Computed values

* bare, unpassivated (100) TiN, Cl atom (in AlCl2; bonded to Al, and to Ti of the surface; one of 2 alike) of the adsorbed product of the step AlCl3 → AlCl2* + Cl*, coverage 0.86 per nm²: r2SCAN+rVV10 (remark: the product may have lower forms) bond distance R(Cl–Al) 2.20 Å, Cl(adsorbate)-Ti(surface) bond distance 2.68 Å, height above the topmost non-hydrogen atom of the adsorbate-free surface 2.6 Å